{"compound": "CrCl3", "space_group": "C2/m", "method": "rev-vdW-DF2", "effective mass of electrons [mₑ]": 1.93}
{"compound": "cubic Cs₂SiCl₆", "space_group": "Fm-3m", "method": "GGA-PBEsol", "effective mass of electrons [mₑ]": 0.64}
{"compound": "sulvanite-type TaCu₃S₄", "method": "rev-vdW-DF2", "effective mass of electrons [mₑ]": 1.21}
{"compound": "Sn4S7Se", "space_group": "Cm", "system": "sheet, 2 layers", "method": "PBE+D3(BJ)", "remark": "doubtful", "effective mass of electrons [mₑ]": 0.39}
{"compound": "monoclinic Mg₃STe₂", "space_group": "C2/m", "method": "r2SCAN meta-GGA", "remark": "doubtful", "effective mass of electrons [mₑ]": 0.27}
{"compound": "orthorhombic AlInSc₂YN₅", "space_group": "Imm2", "method": "r2SCAN meta-GGA", "effective mass of electrons [mₑ]": 0.35}
{"compound": "rhombohedral ordered LiScTe₁.₅Se₀.₅", "space_group": "R3m", "method": "revPBE", "effective mass of electrons [mₑ]": 1.56}
{"compound": "monoclinic YScSi₂O₇", "space_group": "C2", "method": "GGA-PBEsol", "effective mass of electrons [mₑ]": 1.84}
{"compound": "rhombohedral RuLaSrBaO₆", "space_group": "R3", "method": "optB88-vdW", "remark": "doubtful: the gap is so narrow that the bands may be inverted", "effective mass of electrons [mₑ]": 0.83}
{"compound": "orthorhombic SnTi₂O₆", "space_group": "C222", "method": "GGA-PBE", "remark": "doubtful", "effective mass of electrons [mₑ]": 1.73}
{"compound": "monoclinic WSSe", "space_group": "Cm", "system": "2D sheet, layer number N = 1", "method": "DFT-LDA", "effective mass of electrons [mₑ]": 0.27}
{"compound": "monoclinic TiZr₂Si₃O₁₂", "space_group": "P2", "method": "GGA-PBEsol", "effective mass of electrons [mₑ]": 2.18}
{"compound": "monoclinic SnSSe", "space_group": "Cm", "method": "r2SCAN+rVV10", "effective mass of electrons [mₑ]": 0.37}
{"compound": "trigonal ordered Mg₀.₇₅Cd₀.₂₅O", "space_group": "P3m1", "method": "GGA-PBEsol", "effective mass of electrons [mₑ]": 0.31}
{"compound": "orthorhombic Na₂Se₂S", "space_group": "Cmc2₁", "method": "r2SCAN+rVV10", "effective mass of electrons [mₑ]": 0.39}
{"compound": "Ge2SSe", "space_group": "P21/m", "method": "rev-vdW-DF2", "effective mass of electrons [mₑ]": 0.26}
{"compound": "monoclinic CoIn₂Li₃O₆", "space_group": "C2/m", "method": "PBE+U", "remark": "doubtful", "effective mass of electrons [mₑ]": 2.05}
{"compound": "Ga2SeS", "space_group": "C2/m", "system": "sheet, 1 layer", "method": "rev-vdW-DF2", "effective mass of electrons [mₑ]": 0.18}
{"compound": "triclinic ordered ScTa₀.₅Nb₀.₅O₄", "space_group": "P1", "method": "GGA-PBE", "effective mass of electrons [mₑ]": 1.66}
{"compound": "vacancy-ordered double perovskite PtCs₂Cl₆", "space_group": "Fm-3m", "method": "GGA-PBEsol", "effective mass of electrons [mₑ]": 0.83}
{"compound": "monoclinic ordered LuTa₀.₅Nb₀.₅O₄", "space_group": "P2", "method": "GGA-PBEsol", "remark": "doubtful", "effective mass of electrons [mₑ]": 4.72}
{"compound": "monoclinic HfGeSi₄N₈", "space_group": "Pm", "method": "DFT-LDA", "effective mass of electrons [mₑ]": 0.85}
{"compound": "GeBiSbTe4", "space_group": "R3m", "method": "optB86b-vdW", "effective mass of electrons [mₑ]": 0.10}
{"compound": "AlNbO4", "space_group": "Cmc21", "method": "WC", "effective mass of electrons [mₑ]": 2.45}